First-principles data

Task: estimate the r2SCAN meta-GGA result for BaIr3La5 in C2/m, no. 12.
Answer: density 7.36 g/cm³, energy above competing phases 12 meV/atom, cohesive energy 5.42 eV/atom and states at Fermi level 0.57 per eV per atom

Q: What does r2SCAN+rVV10 give for Rb3UTe4 in P2/c?
A: The density is 4.95 g/cm³, the energy above competing phases is 31 meV/atom and the cohesive energy is 3.45 eV/atom.

Q: What does r2SCAN meta-GGA give for Cr3Ni3Pd in Cmmm, no. 65?
A: The density is 8.46 g/cm³, the energy above competing phases is 34 meV/atom, the cohesive energy is 4.08 eV/atom and the states at Fermi level is 0.82 per eV per atom.

Q: What does r2SCAN+U+rVV10 give for O5V2 in P2_1/m, no. 11?
A: The density is 3.54 g/cm³ and the energy above competing phases is 23 meV/atom.
In the lab, O5V2 (shcherbinaite, Pmmn) shows a density of 3.36 g/cm³ (synthetic).

Q: What does r2SCAN+rVV10 give for Nb5ZnGa3 in P63/mcm (no spin)?
A: The density is 8.37 g/cm³, the cohesive energy is 5.33 eV/atom and the states at Fermi level is 0.484 per eV per atom.

Task: estimate the r2SCAN+rVV10 result for Cl12CsGa3Te8 in P1, no. 1.
Answer: density 3.71 g/cm³, energy above competing phases 7 meV/atom and cohesive energy 2.91 eV/atom

Q: What does r2SCAN meta-GGA give for FeRuAl2 in Fm-3m?
A: The density is 6.80 g/cm³ and the cohesive energy is 4.99 eV/atom.

Q: What does r2SCAN meta-GGA give for AlB4NO6 in F-43m, no. 216?
A: The density is 3.32 g/cm³, the energy above competing phases is 8 meV/atom and the cohesive energy is 6.75 eV/atom.

Task: estimate the r2SCAN meta-GGA result for As2O3 in I2_13, no. 199.
Answer: density 3.77 g/cm³, energy above competing phases 108 meV/atom and cohesive energy 4.01 eV/atom
Measurements on As2O3 (amorphous) find a density of 3738 kg/m³ (298 K). Measurements on As2O3 (arsenolite, Fd-3m) find a cohesive energy of 4.1007 eV per atom (0 K).

Q: What does DFT (PBEsol) give for AlCu3Ga4N4V12 in R3, no. 146?
A: The density is 7.12 g/cm³, the energy above competing phases is -41 meV/atom and the states at Fermi level is 0.47 per eV per atom.

Q: What does rev-vdW-DF2 give for As2GeS in R3m, no. 160?
A: The density is 4.81 g/cm³, the energy above competing phases is 27 meV/atom and the states at Fermi level is 0.08 per eV per atom.

Task: estimate the r2SCAN meta-GGA result for NNiTi5 in C2/m, no. 12.
Answer: density 5.20 g/cm³, energy above competing phases 61 meV/atom, cohesive energy 5.39 eV/atom and states at Fermi level 0.86 per eV per atom

Q: What does r2SCAN+rVV10 give for La2O5Sn in P2_1/c, no. 14?
A: The density is 7.22 g/cm³, the energy above competing phases is 18 meV/atom and the cohesive energy is 6.40 eV/atom.

Q: What does r2SCAN+rVV10 give for Ag3PtSbTe4 in P2_1, no. 4?
A: The density is 8.57 g/cm³, the energy above competing phases is 40 meV/atom, the cohesive energy is 3.33 eV/atom and the states at Fermi level is 0.26 per eV per atom.

Q: What does r2SCAN+rVV10 give for BIr3Sb in P-1, no. 2?
A: The density is 15.10 g/cm³, the energy above competing phases is 167 meV/atom, the cohesive energy is 6.45 eV/atom and the states at Fermi level is 0.58 per eV per atom.

Q: What does r2SCAN meta-GGA give for Na2AgNiF6 in P21/c?
A: The density is 4.31 g/cm³, the cohesive energy is 3.76 eV/atom and the states at Fermi level is 0.453 per eV per atom.

Q: What does r2SCAN+rVV10 give for GeLa2Te4 in Pbam, no. 55?
A: The density is 6.11 g/cm³, the energy above competing phases is 131 meV/atom and the cohesive energy is 4.49 eV/atom.

Task: estimate the r2SCAN+rVV10 result for InLiS in P4/nmm, no. 129.
Answer: density 4.12 g/cm³, energy above competing phases 166 meV/atom and cohesive energy 3.29 eV/atom

Task: estimate the r2SCAN meta-GGA result for B2N6Si3 in R-3c, no. 167.
Answer: density 3.07 g/cm³, energy above competing phases 629 meV/atom and cohesive energy 5.70 eV/atom

Task: estimate the r2SCAN+rVV10 result for Au2Ir2Te5 in P2_1/m, no. 11.
Answer: density 11.03 g/cm³, energy above competing phases 42 meV/atom, cohesive energy 4.14 eV/atom and states at Fermi level 0.17 per eV per atom

Task: estimate the DFT (PBEsol) result for Mo12Fe12C5 in F-43m.
Answer: density 9.50 g/cm³, energy above competing phases 51 meV/atom and states at Fermi level 0.79 per eV per atom

Task: estimate the SCAN result for Bi2Ge2O7 in Fd-3m, no. 227.
Answer: density 8.54 g/cm³

Task: estimate the r2SCAN meta-GGA result for BaCr2S5Sn in P2_1/c, no. 14.
Answer: density 3.83 g/cm³, energy above competing phases 29 meV/atom and cohesive energy 4.24 eV/atom

Q: What does r2SCAN+rVV10 give for Ge3SiTe5 in P21/c?
A: The density is 5.34 g/cm³, the energy above competing phases is 15 meV/atom and the cohesive energy is 3.34 eV/atom.